Simulation summary

Crystal, System, Functional, Remark, BE(S 2p3/2) relative to E_vac of the surface prior to adsorption (single-line experimental calibration) [eV]
"hydroxylated rutile SnO2(110), with 4.7 terminal OH and 4.7 bridging OH per nm²", "S atom (in SH; bonded to H, and to Sn of the surface; accepting 2 H bonds from O, donating an H bond to O) of the adsorbed product of the step OH* + H2S → SH* + H2O, coverage 0.78 per nm²", r²SCAN ΔSCF on r²SCAN+rVV10 geometries, "its lab check passed, but had no case like this; the product may have lower forms", 167.36
(101) surface of α-cristobalite SiO2 with a single-silanol density of 4.9 nm⁻², "S atom (in CoHS; bonded to H and Co; accepting an H bond from O) of the adsorbed product of the step O-Co(C5H5)* + H2S → O-Co(SH)* + CpH (earlier: CoCp2 binds at O-H and loses Cp as CpH), coverage 0.61 per nm²", PBEsol ΔSCF on r²SCAN+rVV10 geometries, "its lab check passed, but had no case like this; the product may have lower forms", 167.93